According to PET-OMat-S (machine-learned potential), tetragonal bismuth oxyselenide (101) [I4/mmm] (11.1 Å film) has a specific surface energy of 0.4 J/m2.
According to DFT-r2SCAN, Rh2O3(II)-type alumina (100) (10.6 Å film) (remark: doubtful: it includes the strain energy of another functional's geometry) has a specific surface energy of 1.5 J/m2. In the lab, Al2O3 (phase not stated) shows a mean surface energy of 0.9 J/m².
According to DFT-r2SCAN, aluminum nitride (10-10) (10.8 Å film) (remark: doubtful: it includes the strain energy of another functional's geometry) has a specific surface energy of 2.4 J/m2.
At the PET-OMat-S (machine-learned potential) level, orthorhombic Co1 Fe3 Ni1 Pd1 (010) [Amm2] (5.5 Å film) shows a specific surface energy of 2.2 J/m2.
According to DFT-PBEsol, monoclinic H1 Ta1 V1 (010) [Cm] (8.1 Å film) has a specific surface energy of 2.9 J/m2.
According to PET-OMAD-S (machine-learned potential), wurtzite gallium phosphide (10-10) (10.1 Å film) has a specific surface energy of 0.8 J/m2. In experiments on GaP (F-43m), the surface energy is 2 J/m² (single crystal, (111) face, indentation bend fracture).
According to PBEsol+D3(BJ), gold (110) (8.7 Å film) (remark: doubtful: it includes the strain energy of another functional's geometry) has a specific surface energy of 2.0 J/m2. When Au (Fm-3m) is measured, the mean surface energy is 1.39 J/m² (at melting point).
According to DFT-r2SCAN, orthorhombic Ge1 Ir1 Ni1 Si1 (010) [Pmc2_1] (11.8 Å film) (remark: doubtful: it includes the strain energy of another functional's geometry) has a specific surface energy of 2.6 J/m2.
At the DFT-PBEsol level, fcc tin (111) (11.2 Å film) shows a specific surface energy of 0.4 J/m2. As measured, Sn (I41/amd) has a mean surface energy of 0.68 J/m² (polycrystal).
At the DFT-PBEsol level, orthorhombic Ir1 O4 Ti1 (100) [Cmmm] (9.6 Å film) shows a specific surface energy of 1.5 J/m2.
According to rigid-ion Morse (force field), ilmenite magnesium titanate (11-20) (10.1 Å film) has a specific surface energy of 1.8 J/m2.
According to PET-OMat-S (machine-learned potential), monoclinic Ni3 Pd2 (100) [C2/m] (7.4 Å film) has a specific surface energy of 1.9 J/m2.